Computed values

Within r2SCAN meta-GGA, orthorhombic perovskite YCoO3 is found to have an atomic volume of 10.2 Å³/atom.
Within r2SCAN+rVV10 with HSE06 band edges, C15H15NSe2 in P-1 is found to have a p-type limit of E_F − E_V of 1.06 eV and an n-type pinning energy below the conduction band minimum of 1.24 eV.
A carbon monovacancy complexed with a titanium substitutional on silicon (V_C–Ti_Si) in 4H-SiC was studied in HSE06 hybrid DFT, where its magnetic moment (q = +2) equals 0 Bohr magnetons, its magnetic moment (q = +1) equals 1 Bohr magnetons, its magnetic moment (q = -1) equals 1 Bohr magnetons and its magnetic moment (q = -2) equals 0 Bohr magnetons.
Within r2SCAN with HSE06 band edges, Si on B's site in Li3BS3 in Pnma is found to have a ZPL (e⁻ capture at q = +1) of 2.17 eV, a reorganisation energy λ for electron capture by a centre of charge +1 of 1.28 eV, an average vibrational quantum for electron capture by a centre of charge +1 of 29 meV, a lower limit of the Huang-Rhys parameter for electron capture at q = +1 of 43.6, a classical energy barrier to non-radiative electron capture by the defect in charge state +1 of 0.16 eV and a peak emission energy E_em for electron capture at charge +1 (if radiative) of 0.89 eV.
Within r2SCAN meta-GGA, a (10-11) slab of hexagonal ThAu2 in P6/mmm (Au termination above Th) is found to have a workfunction of 3.59 eV.
F on Cl's site in C8H14ClGaN6S2 in P-1 (in equilibrium with the phases into which the crystal would decompose) was studied in r2SCAN+rVV10 with HSE06 band edges, where its formation energy for E_F in the middle of the band gap equals -0.03 eV.
Within r2SCAN meta-GGA, a (111) slab of cubic Sr(NO3)2 in Pa-3 (3 O termination above 3 O and 3 N, from the bulk band edges) is found to have an ionisation energy of 8.81 eV.
Within HSE06 hybrid DFT, a magnesium substitutional on boron complexed with a magnesium substitutional on boron (Mg_B–Mg_B) in zinc-blende BN is found to have an acceptor ionization energy (0/−) of 0.58 eV, an acceptor level (0/−) below E_c of 5.22 eV, a double acceptor level (−/2−) above E_v of 1.90 eV and a double acceptor level (−/2−) below E_c of 3.89 eV.
Within r2SCAN meta-GGA, a (110) slab of α-NaSbS2 (Na termination above S) is found to have a tensile surface stress τ averaged over in-plane directions of 0.2 N/m.
A (110) slab of tetragonal Be2SnGeP4 in I-4 (P termination above BeGe, from the bulk band edges) was studied in HSE06 hybrid DFT, where its electron affinity χ equals 4.18 eV.
Within r2SCAN+U, the (0001) surface of MnZr(BO3)2 in R-3 (ending in half a plane of Mn over BO3) is found to have an E_surf of 0.92 J m-2.
La on Ca's site in CaCuN in P42/mmc was studied in HSE06 hybrid DFT (remark: further charges may be stable), where its donor level (+/0) above E_v equals 1.37 eV and its donor ionization energy (+/0) equals 0.01 eV.
B on Sn's site in antifluorite Mg2Sn in Fm-3m was studied in r2SCAN with HSE06 band edges, where its acceptor ionization energy (0/−) equals 0.01 eV and its acceptor level (0/−) below E_c equals 0.18 eV.
Within r2SCAN with HSE06 band edges, a lithium substitutional on cadmium (Li_Cd) in tetragonal Hg2CdZnS4 in I-42m (growth conditions giving the lowest defect formation energy) is found to have a formation energy for E_F in the middle of the band gap of 0.32 eV.
EuF2 in Fm-3m was studied in r2SCAN meta-GGA, where its NN Eu–F separation equals 2.51 Å.
Within r2SCAN meta-GGA, a (103) slab of tetragonal LiUN2 in I4_1/amd (U termination above N) is found to have an atom-projected moment m of the U atoms closest to the surface of 1.43 Bohr magnetons.
A (10-14) slab of rhombohedral Sr2YSbO6 in R-3 (O termination above O and Sr2YSbO2, from the bulk band edges) was studied in r2SCAN meta-GGA, where its ionisation energy equals 6.53 eV.
Within r2SCAN meta-GGA, a (100) slab of filled skutterudite NdFe4Sb12 (4 Sb termination above 4 Fe and, on the other side, NdSb4 termination above 4 Sb) is found to have a mean surface excess energy per unit area of 0.73 J m-2 and a directionally averaged mean tensile surface stress f of 0.1 N/m.
Within r2SCAN+rVV10, a self-trapped hole polaron in triclinic C32H28F6N8O4Zn in P-1 is found to have a polaron self-trapping energy of 0.46 eV, an energy level above the valence band maximum of 1.06 eV and a structural distortion energy ΔE_dist of 0.60 eV.
Within r2SCAN with HSE06 band edges, a silicon-on-nitrogen antisite defect (Si_N) in sinoite (Si2ON2) (remark: further charges may be stable) is found to have a number of unpaired electrons in the +3 charge state of 0.00, a number of unpaired electrons in the +1 charge state of 0.00, a number of unpaired electrons in the 0 charge state of 1 and a number of unpaired electrons in the -1 charge state of 0.00.
Within r2SCAN+rVV10 with HSE06 band edges, a phosphorus substitutional on sulfur (P_S) in rhombohedral PtS2 in R-3m is found to have an emission bandwidth at room temperature for hole capture by a center of charge -1 of 0.19 eV.
Within r2SCAN meta-GGA, a (10-11) slab of rhombohedral Sr4HfO6 in R-3c (Sr termination above O, from the bulk band edges) is found to have an ionisation energy of 4.42 eV.
Nb on W's site in 2H-WS2 in P63/mmc was studied in r2SCAN+rVV10 with HSE06 band edges, where its acceptor ionization energy (0/−) equals 0.09 eV and its acceptor level (0/−) below E_c equals 1.48 eV.
ZrNBr in R-3m was studied in HSE06 hybrid DFT, where its calculated single-layer band gap equals 2.59 eV.
Within r2SCAN meta-GGA, a randomly substituted solid solution of Nb2.25Ta0.75B4 in Immm is found to have an energy of mixing of -1.7 meV/atom, a regular-solution interaction parameter of -0.021 eV per shared site, a density ρ of 8.84 g/cm^3 and an excess volume over the linear Vegard interpolation between end members of 0.0 %.
A chromium substitutional on tantalum (Cr_Ta) in monoclinic Ba2LaTaO6 in C2/m was studied in HSE06 hybrid DFT, where its donor level (+/0) above E_v equals 0.77 eV, its donor ionization energy (+/0) equals 4.32 eV, its acceptor ionization energy (0/−) equals 1.48 eV, its acceptor level (0/−) below E_c equals 3.62 eV, its double acceptor level (−/2−) above E_v equals 2.30 eV and its double acceptor level (−/2−) below E_c equals 2.79 eV.
Within r2SCAN meta-GGA, a (30-1) slab of monoclinic Sc3ZrO6 in P2_1/m (O termination above 2 O, O and 2 O) is found to have a tensile surface stress τ averaged over in-plane directions of 2.4 N/m.
Bi10Te3 in R-3m was studied in r2SCAN+rVV10, where its N(E_F) with SOC equals 0.05 per eV per atom.
Within r2SCAN+rVV10 with HSE06 band edges, a lead substitutional on bismuth (Pb_Bi) in monoclinic LaBi3Se6 in P2_1/m (Wyckoff 2e, fractional coordinates (0.34, 0.25, 0.44), defect formation energy minimized over allowed chemical potentials) (remark: further charges may be stable) is found to have a formation energy in the +1 charge state with the Fermi level at the valence band maximum of 1.75 eV and a formation energy in the -1 charge state with the Fermi level at the valence band maximum of 1.00 eV.
A (011) slab of gamma-Y2Si2O7 (YO termination above O, from the bulk band edges) was studied in r2SCAN meta-GGA, where its ionisation energy equals 6.29 eV.
Within HSE06 hybrid DFT, interstitial F in 2H-WSe2 in P63/mmc is found to have an acceptor ionization energy (0/−) of 0.09 eV and an acceptor level (0/−) below E_c of 1.43 eV.
Within r2SCAN+U, a (103) slab of Ruddlesden-Popper Sr3Fe2O6 (2 O termination above Fe and Sr and, on the other side, O termination above Sr) is found to have a mean surface excess energy per unit area of 1.10 J m-2, an occupied surface-state level above the bulk VBM of 0.78 eV and a directionally averaged mean tensile surface stress f of 1.3 N/m.